cubic gadolinium rhodium boride Gd2Rh6B in Fm-3m, no. 225 by r²SCAN => calculated band gap 0.00 eV
monoclinic intermetallic Pd2InGa in P21, no. 4 by r²SCAN => calculated band gap 0.00 eV
orthorhombic SbO2F in Pnma, no. 62 by HSE06 => calculated band gap 3.25 eV
tetragonal barium peroxide by r²SCAN => calculated band gap 2.69 eV